Simulation summary

At the PBEsol level, an isolated W atom adsorbed at the B-type ledge of Zr(0001) (triangular microfacet geometry) (remark: the adatom is metastable, as it's lower once it enters or rearranges the surface) shows a distance to the nearest Zr atom (at the step's foot) of 2.54 Å and a magnitude of its Hirshfeld spin moment (at the step's foot) of 0.00 μB.